Q: What does MACE-MPA-0 (machine-learned potential) give for BiCuInZr (space group P4/nmm, #129)?
A: The volume per atom is 21.6 Å3/atom.

Task: estimate the GGA-PBEsol result for Si$_{3}$Sn(11-20) surface (space group P3m1, #156) (H-terminated 6.0 Å slab).
Answer: VBM depth below vacuum 5.11 eV

Q: What does vdW-DF-C09 give for AgCo$_{2}$Cu$_{4}$(100) surface (space group C2/m, #12) (5.3 Å thin film) (remark: doubtful: it includes the strain energy of another functional's geometry)?
A: The surface energy is 2.54 J/m2.

Q: What does LDA give for CsCl-type HgLi(110) surface (space group Pm-3m, #221) (9.2 Å thin film)?
A: The density of states within about 0.2 eV of the Fermi energy is 0.376 states/eV per atom.